Computed values

Task: estimate the WC result for CoPTe(010) surface (P21/c, monoclinic) (14.4 Å thick film).
Answer: work function 4.80 eV

Task: estimate the HSE06 result for neutral interstitial P in Al6GaPAs6 (R3m, rhombohedral) (42 atoms per supercell) (remark: doubtful).
Answer: calculated widest gap near the Fermi level 0.259 eV

Task: estimate the PBEsol result for Cs2NpBr6 (Fm-3m) (remark: not the ground state).
Answer: largest spin moment on one atom 2.946 μB

Q: What does HSE06 give for AlCr(001) surface (P4/nmm, tetragonal) (11.6 Å thick film) (remark: doubtful: it includes the strain energy of another functional's geometry)?
A: The surface energy is 1.09 J/m².

Task: estimate the PBEsol result for Zn2NbMg(110) surface (P4/mmm, tetragonal) (8.3 Å thick film).
Answer: work function 3.98 eV

Q: What does PBEsol give for a (010)-oriented slab of Al2Ni2CoTi (~12 Å thick, indexed on the ordered crystal's axes, outermost Al replaced by Si)?
A: The mean distance to the nearest neighbour is 2.440 Å, the height between the outermost atoms is 10.18 Å and the distance from a replaced site to the nearest atom of the rest of the film is 2.388 Å.

Q: What does HSE06 give for SrHOCl(11-20) surface (P63mc, hexagonal) (6.2 Å thick film)?
A: The calculated band gap is 5.51 eV.

Task: estimate the PBEsol result for neutral interstitial Pt in Al4Pt4Sr3 (I-42m, tetragonal) (relative to the pure elements, supercell of 33 atoms).
Answer: formation energy 0.34 eV